Computed values

[r2SCAN+rVV10//rev-vdW-DF2] gaseous Sn3(Me)6S3 in the saturated vapor over solid Sn3(Me)6S3, molecular crystal, space group P21/c, 8 formula units per primitive cell (remark: the same calculation in rev-vdW-DF2 missed its lab check on differences between like compounds; melting and decomposition are ignored): equilibrium mole fraction at the temperature corresponding to a vapor pressure of 1 mmHg = 1
[PBE0-D4//rev-vdW-DF2] gaseous Zn4(C5H9O2)4(Et)4 in the saturated vapor over solid Zn4(C5H9O2)4(Et)4 (C5H9O2 has SMILES [O-]CC1CCCO1), molecular crystal, space group I41/a, 2 formula units per primitive cell (remark: the same calculation in rev-vdW-DF2 missed its lab check on differences between like compounds; melting and decomposition are ignored; this method overstates metal-organics' vapor pressures, on average over tenfold): equilibrium mole fraction at the temperature corresponding to a vapor pressure of 1 mmHg = 0.94
[rev-vdW-DF2] gaseous Mn2(C7H12N3)2(C5H5)2 in the saturated vapor over solid Mn2(C7H12N3)2(C5H5)2 (C7H12N3 has SMILES C1CN=C2[N-]CCCN2C1), molecular crystal, space group P-1, 1 formula unit per primitive cell (remark: this method missed its lab check on differences between like compounds; melting and decomposition are ignored; this method overstates metal-organics' vapor pressures, on average over tenfold; the crystal's bond lengths may be wrong, to judge by measurements; a very soft mode may overstate the entropy and pressure; this functional's sublimation energies depend on the pseudopotentials): equilibrium mole fraction at the temperature corresponding to a vapor pressure of 1 mmHg = 0.50
[rev-vdW-DF2] gaseous AlC12H33OSi3 in the saturated vapor over solid Al2(C4H11OSi)2(CH2SiMe3)4 (C4H11OSi has SMILES C[Si](C)(C)C[O-], CH2SiMe3 has SMILES C[Si](C)(C)[CH2-]), molecular crystal, space group P-1, 2 formula units per primitive cell, hypothetical packing copied from the Ga analogue (remark: this method missed its lab check on differences between like compounds; melting and decomposition are ignored; this method overstates metal-organics' vapor pressures, on average over tenfold; this functional's sublimation energies depend on the pseudopotentials): equilibrium mole fraction at the temperature corresponding to a vapor pressure of 1 mmHg = 6e-05
[rev-vdW-DF2] gaseous Ga2(C2H6NO)2(Et)4 in the saturated vapor over solid Ga2(C2H6NO)2(Et)4 (C2H6NO has SMILES NCC[O-]), molecular crystal, space group P21/c, 2 formula units per primitive cell, hypothetical packing copied from the Al analogue (remark: this method missed its lab check on differences between like compounds; melting and decomposition are ignored; this method overstates metal-organics' vapor pressures, on average over tenfold; the molecule's bonding changes as it leaves the crystal; this functional's sublimation energies depend on the pseudopotentials): equilibrium mole fraction at the temperature corresponding to a vapor pressure of 1 mmHg = 0.51
[r2SCAN+rVV10//rev-vdW-DF2] gaseous Hf2(thd)2(OiPr)6 in the saturated vapor over solid Hf2(thd)2(OiPr)6, molecular crystal, space group P-1, 1 formula unit per primitive cell, an ordered model of a disordered crystal (remark: the same calculation in rev-vdW-DF2 missed its lab check on differences between like compounds; melting and decomposition are ignored; a very soft mode may overstate the entropy and pressure): equilibrium mole fraction at the temperature corresponding to a vapor pressure of 1 mmHg = 0.61
[r2SCAN-D4//rev-vdW-DF2] gaseous AlC19H38N3O in the saturated vapor over solid Al2(C17H32N3)2(OMe)2(Me)2 (C17H32N3 has SMILES CCN(CC)C(=NC1CCCCC1)[N-]C1CCCCC1), molecular crystal, space group C2/c, 2 formula units per primitive cell (remark: the same calculation in rev-vdW-DF2 missed its lab check on differences between like compounds; melting and decomposition are ignored; this method overstates metal-organics' vapor pressures, on average over tenfold): equilibrium mole fraction at the temperature corresponding to a vapor pressure of 1 mmHg = 0.84
[r2SCAN-D4//rev-vdW-DF2] gaseous Zn4(C5H9O)4(Et)4 in the saturated vapor over solid Zn4(C5H9O)4(Et)4 (C5H9O has SMILES [O-]CC1CCC1), molecular crystal, space group I41/a, 2 formula units per primitive cell (remark: the same calculation in rev-vdW-DF2 missed its lab check on differences between like compounds; melting and decomposition are ignored; this method overstates metal-organics' vapor pressures, on average over tenfold): equilibrium mole fraction at the temperature corresponding to a vapor pressure of 1 mmHg = 1
[rev-vdW-DF2] gaseous AlC8H22N3 in the saturated vapor over solid Al2(NHtBu)2(NMe2)4, molecular crystal, space group P21/c, 2 formula units per primitive cell (remark: this method missed its lab check on differences between like compounds; melting and decomposition are ignored; this method overstates metal-organics' vapor pressures, on average over tenfold; this functional's sublimation energies depend on the pseudopotentials): equilibrium mole fraction at the temperature corresponding to a vapor pressure of 1 mmHg = 1.4e-06
[r2SCAN+rVV10//rev-vdW-DF2] gaseous In2(C4H7O3)2(Me)4 in the saturated vapor over solid In2(C4H7O3)2(Me)4 (C4H7O3 has SMILES COC(=O)C(C)[O-]), molecular crystal, space group P21 (remark: the same calculation in rev-vdW-DF2 missed its lab check on differences between like compounds; melting and decomposition are ignored): equilibrium mole fraction at the temperature corresponding to a vapor pressure of 1 mmHg = 1
[PBE0-D4//rev-vdW-DF2] gaseous AlC7H16N in the saturated vapor over solid Al2(C5H10N)2(Me)4 (C5H10N has SMILES [NH-]C1CCCC1), molecular crystal, space group P41212, 4 formula units per primitive cell (remark: the same calculation in rev-vdW-DF2 missed its lab check on differences between like compounds; melting and decomposition are ignored; this method overstates metal-organics' vapor pressures, on average over tenfold): equilibrium mole fraction at the temperature corresponding to a vapor pressure of 1 mmHg = 2.8e-11
[PBE0-D4//rev-vdW-DF2] gaseous Bi2F10 in the saturated vapor over solid BiF5, chain structure, space group I4/m, 1 formula unit per primitive cell (remark: the same calculation in rev-vdW-DF2 missed its lab check on differences between like compounds; melting and decomposition are ignored; the crystal's bond lengths may be wrong, to judge by measurements): equilibrium mole fraction at the temperature corresponding to a vapor pressure of 1 mmHg = 0.58